Calculated properties

With hybrid DFT (HSE06), we obtain for a substitutional Cl impurity at the O site next to a substitutional Si impurity at the Zr site (Cl_O–Si_Zr) in m-ZrO2 (charge 0, spin 1/2, on the O site with 3 Zr at a mean 2.09 Å, about C1 symmetry, nucleus: Zr with 7 O at 2.05 to 2.32 Å, 5.65 Å from the atom with the most spin) (remark: hardly checked against measurements for such a metal; this charge is never the stable one; the orbital term is left out, and may be large; the isotropic part lacks core polarization) a ⁹¹Zr dipolar hyperfine term T (A∥ = a_iso + 2T) of 0.41 MHz.